{"formula": "SiO2 film on the Si(001) substrate", "case": "Si atom (bonded to 1 P at 2.29 Å and 3 Si at 2.34 to 2.41 Å; bonded to the added P; 1.9 Å into the Si from the interface) at a Si dangling bond (backed by three Si, a model of the Pb1 centre) with P in place of the Si (charge 0; 0.6 Å into the Si from the interface) in a stack", "xc": "HSE06", "remark": "one small model of the interface", "intrinsic-atomic-orbital (IAO) charge of Si (ground state) [e]": 0.02}